{"formula": "orthorhombic Fe5Sn", "sg": "Cmmm", "xc": "GGA-PBEsol", "enthalpy of formation [eV atom⁻¹]": 0.10}
{"formula": "hexagonal Mo6As5P", "sg": "P-62m", "xc": "SCAN", "enthalpy of formation [eV atom⁻¹]": -0.32}
{"formula": "orthorhombic HfTi2In", "sg": "Pmmm", "xc": "DFT-LDA", "enthalpy of formation [eV atom⁻¹]": -0.15}
{"formula": "tetragonal Sc2Se", "sg": "P4/nmm", "xc": "GGA-PBEsol", "enthalpy of formation [eV atom⁻¹]": -1.08}
{"formula": "tetragonal Y3Si2", "sg": "P4/mbm", "xc": "PET-OMat-S (machine-learned potential)", "enthalpy of formation [eV atom⁻¹]": -0.73}
{"formula": "Heusler VFe2Ga", "xc": "GGA-PBEsol", "enthalpy of formation [eV atom⁻¹]": -0.37}
{"formula": "trigonal ZrSc2Al9", "sg": "P-3m1", "xc": "PET-OMAD-S (machine-learned potential)", "enthalpy of formation [eV atom⁻¹]": -0.48}
{"formula": "Pb4S3Te", "sg": "R3m", "xc": "vdW-DF2", "enthalpy of formation [eV atom⁻¹]": -0.53}
{"formula": "monoclinic InSbTeSSe", "sg": "Pm", "xc": "rSCAN", "remark": "doubtful: it includes the strain energy of another functional's geometry", "enthalpy of formation [eV atom⁻¹]": -0.25}
{"formula": "CdPt2Si2", "sg": "C2/m", "xc": "rev-vdW-DF2", "enthalpy of formation [eV atom⁻¹]": -0.42}
{"formula": "hexagonal SnMgSe2", "sg": "P63mc", "xc": "r2SCAN meta-GGA", "remark": "doubtful: it includes the strain energy of another functional's geometry", "enthalpy of formation [eV atom⁻¹]": -0.85}
{"formula": "monoclinic Cd2Hg2ZnS5", "sg": "Cm", "xc": "vdW-DF2", "enthalpy of formation [eV atom⁻¹]": -0.50}